First-principles data

We ran r2SCAN meta-GGA on YTi<sub>2</sub>N<sub>3</sub> (P-3m1, no. 164) and found that its net magnetic moment μ is 0.0 μB per atom.